DFT results

BaPbMnTiO<sub>6</sub> [No. 160] | r²SCAN+U | calculated minimum direct band gap: 1.42 eV
AlTaO4 [P2/c] | r2SCAN | crystallographic density D<sub>x</sub>: 7.50 g cm⁻³ | formation energy with respect to competing phases: 9 meV per atom | cohesive energy: 7.02 eV atom⁻¹ [experiment: AlTaO4 (alumotantite, Pbcn): density = 7.47 g/cm³]